Calculated properties

compound & symmetry & system & functional & Voigt–Reuss–Hill shear modulus [GPa] & Young's modulus (Voigt–Reuss–Hill average) [GPa] & ν (Hill average) & longitudinal sound velocity vl (polycrystalline) [km/s] & vt (polycrystal) [km/s] & elastic Debye temperature θD [K] \\
\hline
tetragonal ordered PbSe0.5S0.5 & P4/nmm & superlattice with 2/2 periodicity & PBEsol & 31.13 & 78.84 & 0.266 & 3.484 & 1.967 & 216.8 \\